Calculated properties

compound & case & method & remark & maximum cross-section σ_max of the 1st of 3 O K-edge absorption peaks [Mb] & σ_peak (O K-edge, 2nd of 3 peaks) [Mb] & σ_peak (O K-edge XAS, peak 3 of 3) [Mb] \\
\hline
low-density amorphous InGaZnO4 (5.24 g/cm³) & O atom (neighbours Ga at 1.81 Å (which has 4 O), Zn at 1.93 Å (4 O), Zn at 1.95 Å (4 O)), quenched sample no. 5, free of defects, convolved with a 1 eV broadening function, energies calibrated on the observed peak of ZnO & r2SCAN with half a core hole & not checked against measurements; a learned potential made the glass & 0.65 & 1.01 & 1.14 \\
amorphous ternary oxide containing indium and zinc in a mole ratio of 1 to 1 & O atom (neighbours In at 2.12 Å (which has 5 O), In at 2.14 Å (6 O), In at 2.16 Å (5 O)), quenched sample no. 7, free of defects, convolved with a 1 eV broadening function, energies calibrated on the observed peak of ZnO & LAK with a full core hole on r2SCAN geometries & not checked against measurements; a learned potential made the glass & 1.00 & 0.64 & 0.66 \\